{"formula": "B substituting for Si at the (110) twin boundary in MnP-type NiSi", "case": "most stable site, one solute atom per 0.68 nm²", "xc": "DFT (r2SCAN)", "shortest B–Ni interatomic distance involving the solute [angstrom]": 2.17, "shortest B–Si interatomic distance involving the solute [angstrom]": 2.35, "B solute charge from Bader analysis [e]": -0.27, "Voronoi cell volume of the B solute [Å^3]": 10.6}
{"formula": "B at an interstitial site of the Σ5 (310)[001] symmetrical tilt boundary in CsCl-structured NiAl", "case": "most energetically favourable site, 1 impurity atom per 0.78 nm²", "xc": "DFT (r2SCAN)", "shortest B–Ni interatomic distance involving the solute [angstrom]": 2.07, "shortest B–Al interatomic distance involving the solute [angstrom]": 2.24, "Voronoi cell volume of the B solute [Å^3]": 8.1}